r2SCAN+rVV10 predicts that monoclinic In3Tl2Rh5Nb5Li5 (C2) has a shear modulus of 67 GPa and a Young's modulus of 175 GPa. r2SCAN+rVV10 gives orthorhombic SeO2 (selenium dioxide) (P2_12_12_1) a density of 4.29 g/cm³, an energy above competing phases of 20 meV/atom and a cohesive energy of 3.53 eV/atom. In experiments on SeO2 (selenolite, tetragonal, P42/mbc), the density is 4.161 g/cm³ (299 K, X-ray diffraction). ensemble Monte Carlo (on r2SCAN's valleys corrected by HSE06) gives Zn3Be2S5 (P21) a fall of the electrons' velocity between the field of its maximum and twice that field of 16 %, a maximum drift velocity of electrons of 1.19 10⁷ cm/s, a field at which electrons reach 90% of their maximum velocity of 61 kV/cm, an electron mobility along the field by Monte Carlo of 310 cm²/(V s), a mean energy of electrons at 100 kV/cm of 0.141 eV and a mean velocity of electrons over their first 50 nm at 100 kV/cm of 1.26 10⁷ cm/s. r2SCANh predicts that tetragonal Ti2PbBaO6 (P4mm) has a calculated least direct gap of 3.47 eV and a density of 7.04 g/cm³. Boltzmann equation in PET-OMat, on a structure that the potential relaxed and DFT didn't gives VF2 (P2/m) (temperature: 300) a mean lattice thermal conductivity at 300 K by the Boltzmann equation in a learned potential of 11.78 W/(m K), a lattice thermal conductivity in its best direction at 300 K by the Boltzmann equation in a learned potential of 21.82 W/(m K), a lattice thermal conductivity in its worst direction at 300 K by the Boltzmann equation in a learned potential of 5.85 W/(m K), a ratio of the best direction's lattice thermal conductivity to the worst's at 300 K by the Boltzmann equation in a learned potential of 3.73, a mean lattice thermal conductivity with one isotope of each element at 300 K by the Boltzmann equation in a learned potential of 11.78 W/(m K) and a mean width of the phonons, as a share of their frequency, at 300 K by the Boltzmann equation in a learned potential of 1.20 %. DFT (r2SCAN) predicts that tetragonal Tc4NbSi3 (I4/mcm) has a formation energy of -0.46 eV per atom. DFT (r2SCAN) predicts that trigonal W5Nb3Ti2Si8N22 (P3m1) has a density of 7.28 g/cm³, an energy above competing phases of 44 meV/atom, a cohesive energy of 6.43 eV/atom and a states at Fermi level of 0.12 per eV per atom. DFT (r2SCAN) gives HfTe5 (Cmcm) a density of 6.39 g/cm³, an energy above competing phases of -22 meV/atom, a cohesive energy of 3.48 eV/atom and a states at Fermi level of 0.03 per eV per atom. Experimentally, it has a density of 6.806 g/cm³ (298 K, pycnometry).